Computed values

Compound	Symmetry	Case	Functional	Result
cadmium sulfate (CdSO₄)	Cmcm	(110) slab, terminated by half a layer of Cd, with O beneath	r2SCAN	outward displacement of the outermost Cd atoms relative to the slab centre -1.02 Å
SnNb₃S₆ (tin niobium sulfide)	P6₃22	(0001) slab, terminated by half a layer of Sn, with 3 S beneath	r2SCAN	outward displacement of the outermost Sn atoms relative to the slab centre -0.42 Å
AgSrSeF	P4/nmm	(101) slab, Se-terminated, with AgF beneath	r2SCAN	outward displacement of the outermost Se atoms relative to the slab centre 0.01 Å
delafossite cuprous ferrite	R-3m	(11-20) slab, CuFeO₂-terminated, with CuFeO₂ beneath	r2SCAN+U	outward displacement of the outermost Cu atoms relative to the slab centre -0.16 Å; outward displacement of the outermost Fe atoms relative to the slab centre -0.19 Å; outward displacement of the outermost O atoms relative to the slab centre -0.04 Å
YRh₂Ge₂ (yttrium rhodium germanide)	I4/mmm	(101) slab, terminated by half a layer of Y, with Rh beneath	r2SCAN	outward displacement of the outermost Y atoms relative to the slab centre -0.34 Å
Rb2GeS3	C2/m	(001) surface, ending in S over Rb	r2SCAN+rVV10	outward displacement of the outermost S atoms relative to the slab centre 0.01 Å
In2Se	Pnnm	(100) surface, ending in In over Se and In	r2SCAN+rVV10	outward displacement of the outermost In atoms relative to the slab centre -0.85 Å
ordered Mg₀.₂₅Zn₀.₇₅S	I-42m	(102) slab, MgZn₃S₄-terminated, with MgZn₃S₄ beneath	r2SCAN	outward displacement of the outermost S atoms relative to the slab centre 0.12 Å; outward displacement of the outermost Mg atoms relative to the slab centre -0.33 Å; outward displacement of the outermost Zn atoms relative to the slab centre -0.44 Å
epsilon1-copper germanide	-	(100) slab, Cu₃Ge-terminated, with Cu₃Ge beneath	r2SCAN	outward displacement of the outermost Cu atoms relative to the slab centre 0.00 Å; outward displacement of the outermost Ge atoms relative to the slab centre 0.14 Å
CaSiP2	P41212	(001) surface, ending in 2 P over Ca	r2SCAN	outward displacement of the outermost P atoms relative to the slab centre 0.09 Å
Ba2Sb3	P21/c	(010) surface, ending in Sb over Sb (out of BaSb), Ba (out of BaSb) and Sb	r2SCAN+rVV10	outward displacement of the outermost Sb atoms relative to the slab centre -0.31 Å
EuNiSi₂ (europium nickel silicide)	Cmcm	(001) slab, EuNiSi₂-terminated, with EuNiSi₂ beneath	r2SCAN	outward displacement of the outermost Si atoms relative to the slab centre -0.02 Å; outward displacement of the outermost Eu atoms relative to the slab centre 0.18 Å; outward displacement of the outermost Ni atoms relative to the slab centre -0.02 Å
Mo2RuB2	Pnnm	(100) surface, ending in Mo over RuB2	r2SCAN	outward displacement of the outermost Mo atoms relative to the slab centre -0.14 Å
intermetallic HfNi₃	R-3m	(0001) slab, Hf-terminated, with 3 Ni beneath	r2SCAN	outward displacement of the outermost Hf atoms relative to the slab centre -0.06 Å
Bi4MgO8	P-1	(001) surface, ending in half a plane of Bi over Bi and O	r2SCAN	outward displacement of the outermost Bi atoms relative to the slab centre -0.40 Å
LaYNi₂P₂ (lanthanum yttrium nickel phosphide)	P-3m1	(0001) slab, terminated by half a layer of La, with NiP beneath	r2SCAN	outward displacement of the outermost La atoms relative to the slab centre -0.36 Å
Cs₄Re₆C₄N₄S₉	P-1	(100) slab, terminated by 2 N, with 2 Cs beneath	r2SCAN+rVV10	outward displacement of the outermost N atoms relative to the slab centre -0.03 Å
intermetallic BaPdIn₂	Cmcm	(001) slab, In-terminated, with BaPd beneath	r2SCAN	outward displacement of the outermost In atoms relative to the slab centre -0.12 Å
monoclinic fergusonite-type holmium niobate	-	(110) slab, HoO-terminated, with O beneath	r2SCAN	outward displacement of the outermost O atoms relative to the slab centre 0.16 Å; outward displacement of the outermost Ho atoms relative to the slab centre -0.31 Å
BaSnSb₂ (barium tin antimonide)	I4/mcm	(101) slab, Sb-terminated, with BaSn beneath	r2SCAN+rVV10	outward displacement of the outermost Sb atoms relative to the slab centre 0.05 Å
Mg₂BO₃F	Pnma	(111) slab, Mg-terminated, with OF beneath	r2SCAN	outward displacement of the outermost Mg atoms relative to the slab centre -0.43 Å
vulcanite CuTe	Pmmn	(001) surface, ending in Te over Cu	r2SCAN+rVV10	outward displacement of the outermost Te atoms relative to the slab centre 0.01 Å
Nb₂RuB₂ (niobium ruthenium boride)	P4/mnc	(001) slab, terminated by half a layer of Nb, with Ru beneath	r2SCAN	outward displacement of the outermost Nb atoms relative to the slab centre -0.28 Å
Sc3AlO6	R-3	(21-34) surface, ending in ScO over ScO2	r2SCAN	outward displacement of the outermost O atoms relative to the slab centre -0.02 Å; outward displacement of the outermost Sc atoms relative to the slab centre -0.30 Å
Y₂RhSi₂ (yttrium rhodium silicide)	C2/m	(010) slab, Y₂RhSi₂-terminated, with Y₂RhSi₂ beneath	r2SCAN	outward displacement of the outermost Y atoms relative to the slab centre -0.04 Å; outward displacement of the outermost Rh atoms relative to the slab centre -0.21 Å; outward displacement of the outermost Si atoms relative to the slab centre 0.00 Å
HfTi₅C₅ (hafnium titanium carbide)	C2/m	(001) slab, terminated by half a layer of Ti, with TiC beneath	r2SCAN	outward displacement of the outermost Ti atoms relative to the slab centre -0.22 Å
Mo₃NiB₃ (molybdenum nickel boride)	Cmcm	(130) slab, terminated by 2 B, with Mo₂B beneath	r2SCAN	outward displacement of the outermost B atoms relative to the slab centre -0.06 Å
lanthanum fluorocarbonate (La(CO₃)F)	P-62m	(10-10) slab, O-terminated, with C beneath	r2SCAN	outward displacement of the outermost O atoms relative to the slab centre -0.08 Å
CsNS2O4F2	P21/c	(010) surface, ending in O over O and SO2	r2SCAN	outward displacement of the outermost O atoms relative to the slab centre -0.20 Å
InNbS₂ (indium niobium sulfide)	P-6m2	(0001) slab, terminated by half a layer of In, with S beneath	r2SCAN	outward displacement of the outermost In atoms relative to the slab centre -0.75 Å
calcium strontium orthosilicate (SrCaSiO₄)	P2₁/m	(010) slab, O-terminated, with SrCaSiO₂ beneath	r2SCAN	outward displacement of the outermost O atoms relative to the slab centre -0.25 Å
Sc3Hf2Si4	P41212	(110) surface, ending in half a plane of Sc over 2 Si	r2SCAN	outward displacement of the outermost Sc atoms relative to the slab centre -0.08 Å